Calculated properties

PBEsol predicts that Cr3Ni3C2N2 in Cm, monoclinic (remark: doubtful: the cell and its end members may not have kept one structure) has a ΔE_mix vs. Cmcm Cr3CN and Cmcm Ni3CN of -33.16 meV/atom.